First-principles data

crystal  space group  expt.  method  bulk modulus [GPa]
NaNbS2 (sodium niobium sulfide)  P6_3/mmc, hexagonal  -  r2SCAN+rVV10  86
LiGd2RuO6 (lithium gadolinium ruthenium oxide)  P2_1/c, monoclinic  -  r²SCAN  134
ScPt2In  Fm-3m  -  r2SCAN+rVV10  165
HgC4N2H4Br2  C2/m  -  r2SCAN+D4  17
Ti2VO5  Cmcm  -  r2SCAN+U  189
Hf6Rh7Al16 intermetallic  Fm-3m, cubic  -  GGA-PBEsol  155
Hf3BeN (hafnium beryllium nitride)  Cmcm, orthorhombic  -  r²SCAN  159
Fe15GaGe4  P4/mmm  -  r²SCAN  164
Sr24MnHf3O32 (strontium manganese hafnium oxide)  Pm-3m, cubic  -  r²SCAN  95
MgZn2O3  Immm  -  r²SCAN  184
Ca5Ga2Bi6 intermetallic  Pbam, orthorhombic  -  r2SCAN+rVV10  38
shandite-type Rh3Tl2S2  -  -  r2SCAN+rVV10  103
ilmenite-type MgGeO3  -  bulk modulus 195 GPa (ilmenite, diamond-anvil powder XRD)  r²SCAN  188
Ti2N  Cmcm  -  GGA-PBEsol  166
Y3AgS  Pnma  -  r²SCAN  69
Y3Te4 (yttrium telluride)  I4/mmm, tetragonal  -  r²SCAN  52